Calculated properties

In experiments on MgTe (β, wurtzite, P63mc), the static permittivity is 6.1. DFT (r2SCAN) predicts that cubic magnesium telluride (MgTe) [Fm-3m] (remark: doubtful) has a static dielectric constant of 23. HISS gives monoclinic Rh3NiGa2 [P2/m] (on the lattice of Rh3PtGa2) a D(E) averaged from about 0.2 eV below to about 0.2 eV above EF of 0.281 states/eV per atom, a degree of spin polarisation around EF of -0.73 % and a largest local magnetic moment (spin contribution) of 1.286 μB. DFT (PBEsol) gives MgZn4S4Se [R3m] (+3% biaxial strain in the (0001) plane, other dimensions held) an energy difference ΔE with respect to the unstrained lattice of 17.90 meV per atom and an average of the two in-plane principal stresses (tension taken as positive) of 4.374 GPa. hybrid DFT (HSE06) predicts that orthorhombic Ba3CaTe4 [Cmmm] has a V/N of 41 Å³ per atom. hybrid DFT (HSE06) gives tetragonal Sc3Cu2Zn [P4/mmm] (-0.5% uniaxial strain along [110]) a theoretical VBM–CBM gap of 0.0 eV. hybrid DFT (HSE06) gives D022 VPt3 [I4/mmm] (+3% biaxial strain in the (100) plane) a lowest q = 0 optical phonon frequency ν_opt (minus sign if imaginary) of 94.91 cm^-1. PET-OMat-S (machine-learned potential) gives cubic RhAl3 [Pm-3m] (remark: without LO-TO splitting) a top zone-centre optical mode of 353 cm^-1. hybrid DFT (HSE06) gives SrSn2S3 [I4/mmm] an E_form of -1.0 eV/atom. TASK gives YAgF4 [P4/mmm] a median photon energy hν for optical transitions of 13.93 eV. DFT (PBEsol) gives wurtzite cadmium telluride a lowest q = 0 optical phonon frequency ν_opt (minus sign if imaginary) of 26.37 cm^-1. PET-MAD-S 1.6 (machine-learned potential) predicts that tetragonal In2AlBP4 [I-42m] has a V/N of 20 Å³ per atom. WC gives tetragonal PtPd2In [P4/mmm] a V/N of 16 Å³ per atom. DFT (LDA) gives rhombohedral Hg3Pb2Se5 [R3m] a V/N of 31 Å³ per atom. SevenNet-l3i5+D3(BJ) (machine-learned potential) gives trigonal WMo2S5Te [P3m1] (+1% biaxial strain in the (0001) plane) (remark: without LO-TO splitting) a top zone-centre optical mode of 444 cm^-1. DFT (r2SCAN) predicts that tetragonal YTi2Mn3 [P4/mmm] (remark: doubtful) has a lowest q = 0 optical phonon frequency ν_opt (minus sign if imaginary) of 69.78 cm^-1. r2SCAN+D3(BJ)-ATM predicts that tetragonal NaInSe2 [I-42d] has a mean electronic dielectric constant ε∞ of 4.866 and a zero-frequency electronic refractive index (directional average) of 2.206.